First-principles data

| formula | space group | case | theory | density of states within about 0.4 eV of the Fermi energy [states/eV per atom] | DOS spin polarization near EF [%] | total spin moment per cell [Bohr magnetons] | maximum local spin moment [Bohr magnetons] |
|---|---|---|---|---|---|---|---|
| Y6FeIn2 | P-62m | neutral In-on-Y antisite (14-fold site), 27-atom cell | HISS | 0.563 | 11.91 | 1.268 | 2.840 |